Relaxed structures from a DFT study of In on P's site near the interface of Al2O3 on In-terminated InP(001)

They can include metastable forms and reference structures, such as a clean host or a free molecule. Learned potentials proposed many of the starting structures, and made any amorphous part.

A periodic cell (Al116H4In113O196P95, charge +2, net moment 2 μB), relaxed in HSE06:
524
Lattice="11.8136 11.8136 0 -11.8136 11.8136 0 0.3338 0.4991 31.6408" pbc="T T T"
In -5.376 5.616 0.032
O -4.264 10.606 0.008
O 7.529 10.597 0.009
In -11.413 11.95 0.007
In 0.402 11.943 0.023
In -5.398 17.432 0.037
In -2.834 3.039 0.22
In 2.676 3.24 0.204
In -0.247 6.206 0.175
In -2.847 14.843 0.202
In 2.689 15.049 0.223
In -0.234 18.02 0.168
In -5.847 11.865 0.35
In 5.965 11.877 0.35
In -2.992 9.135 0.647
In 8.814 9.13 0.631
In -8.924 9.136 0.943
In 2.884 9.133 0.953
P 4.434 4.698 1.522
P 4.492 16.476 1.534
P -1.528 4.626 1.731
P -4.51 7.417 1.74
P 7.286 7.424 1.739
P -1.302 10.701 1.744
P 10.49 10.717 1.703
P -4.446 13.533 1.687
P 7.372 13.532 1.686
P -1.531 16.434 1.714
P 1.464 1.663 1.801
P 1.366 7.418 1.83
P 1.467 13.473 1.817
P 1.381 19.224 1.825
P -7.31 10.65 2.029
P 4.499 10.656 2.029
In -6.024 15.013 3.072
In 5.876 15.03 3.142
In -0.025 3.155 3.193
In -2.985 6.07 3.247
In 3.036 6.061 3.201
In -0.042 9.093 3.234
In -2.901 12.039 3.152
In 8.923 12.056 3.158
In -0.024 14.987 3.174
In -2.986 17.882 3.208
In 3.112 17.889 3.155
In -0.026 20.953 3.168
In -5.853 8.967 3.277
In 5.945 8.972 3.288
In -8.907 12.116 3.359
In 2.917 12.116 3.38
P 1.574 16.414 4.629
P -4.554 16.453 4.64
P -1.495 19.43 4.638
P -1.495 1.718 4.721
P -4.457 4.606 4.724
P 1.513 4.607 4.671
P -1.48 7.567 4.701
P 4.395 7.586 4.749
P -10.341 10.523 4.744
P -4.355 10.53 4.669
P 7.451 10.535 4.661
P -1.481 13.55 4.744
P -7.337 13.556 4.735
P 4.489 13.561 4.742
P -7.386 7.575 4.753
P 1.466 10.535 4.758
In 0.264 18.161 5.925
In -3.291 14.79 6.01
In 0.039 6.104 6.147
In -5.905 11.958 6.13
In 5.971 12.019 6.15
In -0.003 0.234 6.167
In -2.956 3.169 6.205
In 2.951 3.168 6.198
In -5.876 6.11 6.202
In 5.856 6.09 6.195
In -8.819 9.107 6.2
In -2.923 9.056 6.182
In 2.94 9.075 6.224
In 8.919 9.11 6.168
In -0.018 12.016 6.206
In 3.006 15.003 6.219
In -1.283 16.267 7.444
P 7.382 7.617 7.612
P 4.47 10.556 7.645
P 1.488 1.683 7.67
P -1.448 4.648 7.653
P 4.415 4.64 7.695
P -4.405 7.601 7.673
P 1.481 7.582 7.68
P -1.461 10.529 7.683
P -7.353 10.55 7.687
P 10.355 10.567 7.673
P -4.487 13.41 7.722
P 1.524 13.48 7.667
P 7.406 13.486 7.685
P 4.469 16.459 7.698
P 1.539 19.438 7.694
In 0.016 3.172 9.141
In -2.907 6.13 9.136
In -8.847 12.032 9.147
In -5.942 14.963 9.141
In 0.023 20.922 9.122
In 2.954 6.125 9.166
In -5.873 9.068 9.158
In 0.017 9.059 9.161
In 5.904 9.103 9.161
In -2.915 11.984 9.167
In 3.014 12.003 9.168
In 8.89 12.036 9.166
In 5.952 14.979 9.163
In 3.015 17.932 9.155
In 0.222 14.794 9.408
In -3.227 18.219 9.428
P -4.382 4.662 10.62
P 1.475 4.663 10.632
P -1.443 7.587 10.647
P 4.475 7.571 10.63
P -4.401 10.537 10.648
P 7.424 10.535 10.632
P 1.493 10.55 10.627
P -7.379 13.504 10.644
P 4.468 13.509 10.635
P 10.378 13.501 10.638
P 4.478 19.394 10.643
P 1.483 22.369 10.628
P -1.449 13.43 10.705
P -4.422 16.409 10.651
P 1.556 16.496 10.697
P -1.396 19.406 10.651
In 2.95 3.19 12.088
In 2.958 9.042 12.07
In -2.923 9.05 12.119
In 8.887 9.084 12.142
In 11.841 12.033 12.144
In -5.854 12.055 12.101
In 5.975 12.055 12.106
In -2.874 14.993 12.14
In 3.031 14.986 12.144
In 8.92 15.015 12.092
In 5.984 17.942 12.137
In 2.956 20.863 12.063
In 0.026 6.126 12.155
In 5.932 6.13 12.176
In 0.051 11.967 12.208
In 0.046 17.917 12.199
P -7.369 10.531 13.477
P 4.455 10.527 13.473
P 1.48 1.759 13.589
P -1.432 4.633 13.63
P 4.452 4.621 13.588
P -4.336 7.57 13.646
P 1.504 7.622 13.623
P 7.482 7.561 13.636
P -1.488 10.511 13.636
P 10.347 10.54 13.614
P -4.377 13.554 13.571
P 1.497 13.566 13.596
P 7.452 13.561 13.561
P 4.498 16.46 13.603
P 1.508 19.444 13.629
P -1.427 16.44 13.653
In 3.033 12.038 14.928
In -8.795 12.05 14.916
In -5.839 9.16 14.968
In 5.977 9.159 14.971
In 2.985 6.105 15.054
In -0.048 9.014 15.136
In -2.914 12.087 15.074
In 8.901 12.094 15.066
In -5.882 14.976 15.081
In 5.954 14.975 15.087
In 3 17.919 15.055
In -0.049 20.843 15.13
In 0.016 3.187 15.171
In -2.87 6.065 15.174
In 0.033 14.985 15.189
In -2.874 17.881 15.189
P 4.596 7.576 16.435
P 1.397 10.736 16.383
P 4.595 19.396 16.441
P 1.395 22.556 16.383
P -4.553 10.758 16.472
P 7.267 10.757 16.466
P -7.182 13.271 16.452
P 4.642 13.271 16.455
P 1.55 4.687 16.593
P -1.42 13.449 16.646
P 10.393 13.453 16.64
P -4.404 16.387 16.639
P 7.422 16.389 16.645
P 1.559 16.503 16.594
P -1.335 7.441 16.742
P -1.33 19.262 16.736
In 2.951 9.102 17.452
In 2.949 20.922 17.451
In -3.012 9.111 17.552
In 8.803 9.113 17.553
In -8.774 14.741 17.658
In 3.044 14.737 17.659
In -5.504 6.438 17.97
In 6.306 6.44 17.972
In 0.306 0.448 18.188
In 0.313 12.255 18.189
In -2.99 14.786 18.158
In 8.828 14.784 18.159
O 1.471 7.944 18.367
O 1.469 19.762 18.365
In 0.452 6.163 18.459
In -5.776 12.152 18.474
In 6.038 12.152 18.475
In 0.464 17.976 18.463
O -4.538 8.112 18.608
O 7.276 8.113 18.607
O 1.493 2.036 18.779
O 1.494 13.85 18.779
O -4.05 13.206 19.142
O 7.764 13.204 19.143
O -7.396 15.126 19.153
O 4.418 15.127 19.155
H -2.203 4.041 19.265
O -9.139 10.128 19.303
O 2.675 10.125 19.303
H -2.214 15.867 19.257
O -3.195 10.219 19.367
O 8.619 10.219 19.368
O 3.373 5.994 19.672
O -7.512 12.488 19.747
O 4.3 12.489 19.748
O 3.366 17.805 19.674
Al 1.294 8.989 19.756
O -6.187 10.257 19.815
O 5.628 10.258 19.813
Al 1.294 20.806 19.756
O 0.683 4.604 19.904
Al -4.688 9.294 19.934
Al 7.126 9.294 19.934
O 0.681 16.416 19.906
Al 4.576 4.813 20.002
O -0.408 9.346 20.015
Al 4.573 16.628 20.003
O -5.76 17.629 19.964
O 6.049 17.631 19.964
O -0.409 21.159 20.016
O -0.305 11.791 20.096
O 11.508 11.792 20.096
Al 1.1 2.923 20.241
Al 1.1 14.735 20.241
Al -1.73 10.654 20.343
Al 10.084 10.655 20.344
Al -7.855 10.841 20.321
Al 3.958 10.841 20.321
O -0.114 6.948 20.633
O -0.114 18.76 20.632
Al -7.461 14.039 20.742
Al 4.351 14.039 20.744
O -0.43 2.471 20.992
Al -3.87 13.223 20.957
Al 7.943 13.223 20.958
O -0.43 14.283 20.994
Al 3.066 6.805 21.144
O 2.245 8.322 21.103
O -5.587 13.976 21.116
O 6.226 13.976 21.116
Al 3.064 18.619 21.146
O 2.244 20.136 21.102
O 2.574 2.939 21.228
O 2.573 14.752 21.23
O -2.311 12.258 21.341
O 9.502 12.258 21.342
Al 0.421 5.499 21.393
O -4.68 8.229 21.398
O 7.134 8.228 21.398
Al 0.42 17.312 21.395
Al -5.638 6.707 21.534
Al 6.177 6.706 21.535
Al -0.875 8.338 21.514
Al -0.875 20.151 21.514
O -2.276 9.55 21.634
O -7.075 15.818 21.583
O 4.738 15.818 21.584
O -2.276 21.363 21.634
O -3.306 14.87 21.678
O 8.507 14.87 21.678
Al -0.477 12.621 21.809
Al 11.336 12.623 21.811
O -8.661 10.65 21.979
O 3.152 10.65 21.978
Al -1.583 3.257 22.121
O 2.086 5.649 22.129
O 4.521 6.92 22.14
O -4.535 11.945 22.135
O 7.278 11.945 22.135
Al -1.583 15.069 22.123
Al -5.146 15.477 22.109
Al 6.667 15.478 22.109
O 2.084 17.463 22.131
O 4.519 18.734 22.141
O -7.566 12.975 22.331
O 4.246 12.976 22.332
O -0.912 4.883 22.395
O -0.913 16.697 22.395
O -10.606 12.718 22.542
O 1.207 12.718 22.542
O -4.905 17.244 22.539
O 6.908 17.245 22.538
Al 3.038 4.079 22.596
O -1.987 7.382 22.647
Al 2.133 9.26 22.62
Al 3.037 15.892 22.598
O -1.986 19.195 22.647
Al 2.133 21.074 22.62
Al -3.378 8.565 22.705
Al 8.436 8.564 22.705
O 0.318 9.053 22.686
O 0.318 20.867 22.686
Al -5.888 12.884 22.789
Al 5.925 12.885 22.788
Al -2.895 11.5 23.016
Al 8.917 11.5 23.016
Al -8.993 12.138 22.989
Al 2.82 12.138 22.99
O -1.002 11.46 23.218
O 10.81 11.46 23.22
O -0.879 2.279 23.425
O -0.879 14.095 23.43
Al -1.573 6.017 23.646
O -5.335 14.483 23.555
O 6.478 14.484 23.555
Al -1.574 17.829 23.648
O 1.574 3.727 23.764
O 4.123 4.78 23.849
O 2.862 8.115 23.786
O 1.574 15.541 23.767
O 4.124 16.593 23.849
O 2.86 19.927 23.786
O -3.315 9.969 23.889
O 8.498 9.969 23.889
Al 0.996 2.038 23.951
Al 3.785 6.58 23.951
Al -0.065 10.224 23.979
Al 0.994 13.851 23.953
Al 3.785 18.394 23.953
Al -0.066 22.037 23.979
O -4.254 7.693 24.055
O 7.561 7.692 24.056
Al -4.534 5.977 24.218
O 1.767 10.348 24.221
O -3.038 12.913 24.162
O 8.773 12.914 24.161
Al -4.535 17.791 24.22
O 1.765 22.161 24.221
O -2.884 5.166 24.435
O -2.885 16.979 24.437
O -9.072 13.082 24.52
O 2.74 13.082 24.521
O -0.107 6.364 24.587
O -5.72 12.249 24.554
O 6.092 12.25 24.553
O -0.107 18.175 24.589
Al -4.539 13.547 24.789
Al 7.272 13.548 24.79
Al 1.153 5.097 24.875
O 5.233 6.816 24.937
Al 1.154 16.909 24.879
O 5.231 18.629 24.939
Al -1.573 13.438 25.096
Al 10.241 13.436 25.092
Al 2.387 8.999 25.243
Al 2.385 20.813 25.243
Al -3.666 8.945 25.331
Al 8.148 8.945 25.331
O 0.207 1.432 25.411
O 2.599 5.931 25.394
O -0.835 9.558 25.412
O 0.206 13.246 25.414
Al -6.819 16.528 25.397
Al 4.996 16.529 25.398
O -5.053 16.6 25.418
O 6.762 16.6 25.417
O 2.6 17.742 25.397
O -0.836 21.368 25.411
O -5.487 9.584 25.648
O 6.326 9.584 25.646
O -2.381 7.565 25.77
O -2.381 19.377 25.771
Al -3.339 4.104 25.897
Al -0.447 7.774 25.877
Al -3.34 15.919 25.9
Al -0.448 19.585 25.877
O -1.654 3.303 25.953
Al -5.827 11.275 26.018
Al 5.983 11.274 26.016
Al -8.195 13.321 26.041
Al 3.617 13.322 26.042
O -1.653 15.119 25.961
Al -6.428 8.164 26.099
Al 5.386 8.164 26.096
O -7.292 14.908 26.119
O 4.522 14.908 26.12
O -4.056 14.295 26.255
O 7.756 14.295 26.257
O 1.247 8.33 26.372
O -8.094 8.813 26.354
O 3.721 8.811 26.355
O 1.246 20.14 26.371
O 0.994 4.309 26.467
O -2.123 12.257 26.495
O 9.69 12.253 26.492
O 0.996 16.123 26.473
O -7.316 11.912 26.708
O 4.495 11.911 26.707
O -3.204 9.682 26.944
O 8.609 9.68 26.946
Al -1.542 10.503 26.895
Al 10.272 10.501 26.894
Al 0.689 1.007 27.015
Al 0.691 12.822 27.016
Al 2.605 5.13 27.131
O 4.496 5.422 27.075
Al 2.609 16.942 27.134
O 4.501 17.233 27.078
Al -0.457 3.598 27.234
O -0.679 6.528 27.185
Al -2.435 6.592 27.235
O 0.228 11.195 27.238
Al -0.455 15.412 27.241
O -0.68 18.338 27.186
Al -2.436 18.405 27.235
O 0.228 23.006 27.231
O -5.225 7.524 27.322
O 6.585 7.527 27.324
O -9.491 13.344 27.288
O 2.322 13.347 27.29
O -3.139 5.006 27.44
O -4.97 12.078 27.38
O 6.84 12.076 27.376
O -3.146 16.822 27.442
Al -3.448 13.038 27.579
Al 8.365 13.03 27.574
Al 2.61 8.155 27.756
Al 2.612 19.968 27.754
Al -7.032 15.549 27.878
Al 4.786 15.547 27.879
O -0.358 2.008 28.054
O 1.979 6.478 28.115
O -0.356 13.821 28.06
O 1.983 18.291 28.115
Al 5.573 6.369 28.316
Al -3.989 8.76 28.323
Al 7.824 8.758 28.326
Al 5.58 18.179 28.316
O 3.04 3.869 28.378
O -0.93 9.368 28.39
O 3.043 15.683 28.383
O -0.931 21.181 28.392
Al 0.327 6.125 28.537
O 4.228 7.71 28.528
Al -6.509 12.315 28.479
Al 5.302 12.313 28.478
Al 0.332 17.939 28.534
O 4.232 19.522 28.523
O -6.991 13.989 28.597
O 4.822 13.987 28.598
O 6.203 16.448 28.622
O -5.621 16.455 28.625
O -2.87 7.381 28.698
O -3.144 14.446 28.745
O 8.691 14.438 28.74
O -2.869 19.194 28.699
O -0.173 4.445 28.81
O 2.001 9.586 28.839
Al 0.392 10.41 28.779
O -0.167 16.26 28.819
O 2 21.401 28.833
Al 0.39 22.227 28.776
Al -8.809 13.826 28.913
Al 3.004 13.826 28.917
Al -3.903 16.017 28.908
Al 7.924 16.01 28.906
O -5.377 9.716 28.982
O 6.438 9.717 28.987
O -2.776 12.033 29.031
O 9.031 12.025 29.027
O -8.18 12.023 29.281
O 3.631 12.021 29.28
Al -1.372 13.069 29.382
Al 10.425 13.082 29.374
Al -1.649 8.323 29.692
Al -6.556 8.6 29.651
Al 5.255 8.603 29.655
Al -1.648 20.132 29.693
O -0.216 7.097 29.812
O -3.102 9.465 29.85
O -0.202 18.918 29.808
O 8.713 9.463 29.858
Al -8.797 10.571 29.931
Al 3.018 10.571 29.938
Al -4.053 11 29.854
Al 7.753 10.998 29.855
O -0.151 11.751 29.87
O 6.33 12.161 29.95
O -0.156 23.572 29.857
O -5.742 7.054 29.999
O 6.072 7.059 29.999
O -5.48 12.157 29.951
O 1.689 2.188 30.131
O 1.69 13.997 30.139
Al 0.477 3.479 30.162
Al 0.484 15.292 30.17
O -3.709 4.752 30.631
O -3.725 16.57 30.636
O -0.988 2.483 30.729
O -7.628 9.469 30.691
O 4.186 9.47 30.699
O -0.985 14.293 30.733
H -7.577 14.769 30.879
H 4.234 14.76 30.884
O 1.21 4.711 31.205
O 1.219 16.52 31.22
O -9.748 10.878 31.371
O 2.07 10.882 31.379
O -1.351 8.316 31.474
O -1.368 20.098 31.48
